| Compound | Symmetry | Functional | Remark | E − E(C2) [meV/atom] |
|---|---|---|---|---|
| BAlN2 | P-4m2, No. 115 | r²SCAN | doubtful: it includes the strain energy of another functional's geometry | 108.9 |
| fluorite-type silicon(IV) oxide | Fm-3m, No. 225 | BKS (force field) | - | 586.0 |
| alpha-cristobalite-like carbon dioxide | - | PBE | doubtful: it includes the strain energy of another functional's geometry | 8.50 |
| 3C-SiC | F-43m | r²SCAN | - | -819.2 |